DFT results

Within r2SCAN+rVV10, Ba<sub>2</sub>IrN (P4/mmm, tetragonal) is found to have a shortest Ir–N bond length of 1.88 Å and a shortest Ba–N bond length of 2.84 Å.